Calculated properties

Calculations on ZrO2:La (Pca2₁, 6.25% cation-site substitution, 1.56% of O sites vacant for charge balance) ((111) layer under equibiaxial strain of 0%, one Zr30La2O63 special quasi-random cell, domain-wall-free polarization reversal through the tetragonal phase) with DFT (PBEsol) (remark: not checked against measurements) yield a polarisation switching barrier of 44.9 meV per formula unit, an energy of the switched state referenced to the as-built state, dopants staying on the same sites of 36.1 meV per formula unit and a switched charge density along c divided by two (P_s) of 46.6 μC/cm².